Crystal & Space group & Functional & Result \\
\hline
Sr$_{2}$CaPd$_{4}$Sb$_{3}$ (strontium calcium palladium antimonide) & No. 115 & r2SCAN meta-GGA & energy of formation -0.90 eV per atom \\
RuPt2Au & R-3m & r2SCAN meta-GGA & bulk modulus 240 GPa \\
Ba$_{5}$Ag$_{2}$F$_{12}$ (barium silver fluoride) & No. 12 & r2SCAN meta-GGA & mean electron mass 0.74 electron masses \\
La$_{7}$Zn$_{3}$N$_{2}$ (lanthanum zinc nitride) & No. 65 & r2SCAN meta-GGA & colour CIELAB (L*) 82; colour CIELAB (a*) -2; colour CIELAB (b*) 5; colour CIELAB (C*) 6 \\
Sr-Ag-Zn compound SrAg$_{2}$Zn$_{2}$ & No. 139 & r2SCAN meta-GGA & permittivity at 633 nm (ε1) -16; permittivity at 633 nm (ε2) 11 \\
Sm-Co-Ga compound Sm$_{2}$Co$_{3}$Ga$_{9}$ & No. 63 & r2SCAN meta-GGA & states at the Fermi level 0.38 per eV per atom \\
Ag$_{2}$FeO$_{4}$ (silver iron oxide) & No. 70 & r2SCAN+U & resistivity times mean free path along worst axis 197 ×10⁻¹⁶ Ω m²; spin polarisation of current -99 % \\
PtTe$_{2}$I & No. 12 & r2SCAN+rVV10 & interband ε2 (0.5 eV) 27; interband ε2 (0.75 eV) 20; interband ε2 (1 eV) 17; interband ε2 (1.25 eV) 21; interband ε2 (1.5 eV) 16; interband ε2 (2 eV) 22 \\
C$_{16}$H$_{13}$IN$_{2}$S & No. 2 & HSE06 hybrid DFT & theoretical least direct gap 3.51 eV; theoretical band gap with spin-orbit coupling 3.21 eV; theoretical least direct gap with spin-orbit coupling 3.27 eV \\
Mg-Zn-Ga compound MgZn$_{3}$Ga & No. 11 & r2SCAN meta-GGA & width of hyperbolic range 0.00 eV; mean interband ε2 from 800 to 2500 nm 70 \\
V-Sn compound V$_{7}$Sn & No. 139 & r2SCAN meta-GGA & electrons per atom (filled shells, V 3d) 4.0; band centre from the Fermi level (filled shells, V 3d) -1.62 eV; electrons per atom (filled shells, Sn 5s) 1.3; band centre from the Fermi level (filled shells, Sn 5s) -8.59 eV; electrons per atom (filled shells, Sn 5p) 3.3; band centre from the Fermi level (filled shells, Sn 5p) -3.52 eV \\
Y-Fe-Sn compound YFe$_{4}$Sn$_{6}$ & No. 121 & r2SCAN meta-GGA & sizes of spin moments (with spin-orbit coupling, Fe) 2.51 μB; net spin moment (with spin-orbit coupling) 9.08 μB per formula unit \\